Calculated properties

transition-state theory on PBEsol with r2SCAN+rVV10's prefactor gives a single Co adatom on In-substituted Cu(100) (In in 1/4 of the top layer) (remark: not checked against measurements; the adatom is metastable, as it's lower once it enters or rearranges the surface; the added element's arrangement is assumed; the prefactor is assumed, and may be tenfold off) a rate constant kex(25 °C) per path for exchange with a surface atom of 1.4e+09 s⁻¹, a rate constant kex(100 °C) per path for exchange with a surface atom of 7.3e+09 s⁻¹, a rate constant kex(250 °C) per path for exchange with a surface atom of 4.8e+10 s⁻¹ and a rate constant kex(400 °C) per path for exchange with a surface atom of 1.3e+11 s⁻¹.